Simulation summary

At the HSE level, intermetallic Sr₂Y (#139) shows a computed band gap of 0.00 eV.